Crystal & Space group & Case & Theory & Remark & Result \\
\hline
CoSi2 & Fm-3m & interstitial B, B takes a site of Co and pushes that atom out, under 1 bar each of B2H6 and H2, if no compound forms & DFT-r2SCAN & not checked against measurements; the lowest interstitial has a host atom off its site, which may take a high barrier to reach; in the undisturbed crystal it would dissolve less, bind to vacancies much more strongly and perhaps move faster & common logarithm of the equilibrium B-to-host atom ratio in solid solution at 100 °C -3.4 \\
NbSi$_{2}$ & #180 & B interstitial, under 1 bar each of B2H6 and H2, if no compound forms & r2SCAN+rVV10 on rescaled r2SCAN geometries & not checked against measurements; beyond the dilute limit, so only a formal value & common logarithm of the equilibrium B-to-host atom ratio in solid solution at 400 °C -1.1; common logarithm of the equilibrium B-to-host atom ratio in solid solution at 800 °C 1.1 \\